We ran HSE06 + a hydrogenic model with r2SCAN's band mass on the Rh(C) defect in β-SiC (remark: less sure for a partly filled d or f shell) and found that its trap level E_t − E_v (0/+1) is 2.19 eV and its trap depth E_c − E_t (0/+1) is 0.04 eV.
When interstitial B in monoclinic ZrO2 [P21/c] is calculated with r2SCAN with HSE06 band edges (remark: a lower state may be missing; the host's gap may be too narrow), the trap level E_t − E_v (+1/+3) is 3.81 eV, the trap depth E_c − E_t (+1/+3) is 1.40 eV, the trap level E_t − E_v (-1/+1) is 4.67 eV and the trap depth E_c − E_t (-1/+1) is 0.54 eV.
When the Y(Ge) defect in α-quartz GeO2 is calculated with DFT-HSE06 (remark: not converged with the cell's size; the host's gap may be too narrow; not checked against measurements), the trap level E_t − E_v (+1/+3) is 1.72 eV and the trap depth E_c − E_t (+1/+3) is 4.13 eV.
When Se_W substitutional impurity in unsupported Janus monolayer WSSe with 2H structure is calculated with dielectric-dependent range-separated hybrid r2SCAN (remark: such values missed their lab check), the trap level E_t − E_v (0/+1) is 0.57 eV, the trap depth E_c − E_t (0/+1) is 2.20 eV, the ε(+1/0) − E_vac is -5.55 eV, the trap level E_t − E_v (-1/0) is 1.72 eV, the trap depth E_c − E_t (-1/0) is 1.04 eV and the ε(0/-1) − E_vac is -4.39 eV.
We ran G₀W₀@r2SCAN + r2SCAN relaxation energies on the B(O) defect in cubic Dy2O3 (remark: the host's gap may be too narrow; not converged with the cell's size; not checked against measurements; 4f levels left out) and found that its trap level E_t − E_v (-1/0) is 4.56 eV.
We ran HISS on Rh on Hf's site in monoclinic HfO2 [P21/c] (net spin 1 μB at charge -2 and 0 μB at charge -3, in a metastable form at charge -3) (remark: this method missed its lab check) and found that its trap level E_t − E_v (-3/-2) is 5.70 eV and its trap depth E_c − E_t (-3/-2) is 0.87 eV.
When the O(P)–Si(Ga) center in cubic GaP (in its lowest form at each charge) is calculated with DD-r2SCAN (remark: the pair may not be bound; not checked against measurements), the trap level E_t − E_v (0/+2) is 0.89 eV, the rate of change with pressure of E_T − E_V for the (+2/0) level is -44 meV/GPa and the ∂(E_CBM − ε(+2/0))/∂P is 26 meV/GPa.
We ran G₀W₀@r2SCAN + r2SCAN relaxation energies on the O(Si) defect in diamond cubic Si (remark: a less sure level; not converged with the cell's size; not checked against measurements) and found that its trap level E_t − E_v (-1/0) is 1.00 eV. When Si (Fd-3m) is measured, the defect level above the valence band is 0.41 eV (for O, acceptor, deep level).
When the Ir(Ga) defect in α-GaN (net spin 1 μB at charge +1 and 2 μB at charge 0) is calculated with DD-r2SCAN, the trap level E_t − E_v (0/+1) is 2.08 eV and the trap depth E_c − E_t (0/+1) is 1.61 eV.
When Zr interstitial inside the layer of free-standing monolayer 1T-ZrS2 is calculated with r2SCAN+rVV10+SOC (remark: a carrier spreads over the cell; the same atoms are lower as another defect; such values missed their lab check), the trap level E_t − E_v (0/+1) is 1.31 eV, the trap depth E_c − E_t (0/+1) is 0.18 eV and the ε(+1/0) − E_vac is -5.45 eV.
When the As(Ca) defect in cubic CaF2 is calculated with G₀W₀@r2SCAN + r2SCAN relaxation energies (remark: a charge may not be stable; the host's gap may be too narrow; not converged with the cell's size; not checked against measurements), the trap level E_t − E_v (-2/-1) is 8.88 eV.
We ran r2SCAN with HSE06 band edges + a hydrogenic model with r2SCAN's band mass on the Cl(O) defect in ordered inverse spinel SnZn2O4 [No. 91] (on the 8d site with 3 Zn + 1 Sn neighbours at a mean 2.04 Å) (remark: the host's gap may be too narrow; this method missed its lab check) and found that its trap level E_t − E_v (0/+1) is 3.24 eV and its trap depth E_c − E_t (0/+1) is 0.03 eV.